[AM05] ordered Ga0.5Al0.5P [Pmc21]: CBM effective mass = 0.31 m₀
[HSE06] strontium titanate [Amm2], uniaxially strained by +0.8% along [100] (remark: doubtful: the cell may not be fully relaxed): calculated bandgap = 3.37 eV; vs lab value: unstrained SrTiO3 (perovskite, Pm-3m): band gap 3.25 eV (indirect)